First-principles data

| Formula | Functional | Interface separation energy [J/m^2] | Shortest nearest-neighbor distance across the interface [Å] | Interface dipole [eV] |
|---|---|---|---|---|
| BaTe(100)/InSe(0001) [P6_3/mmc] | r2SCAN+rVV10 | 0.297 | 3.72 | -0.195 |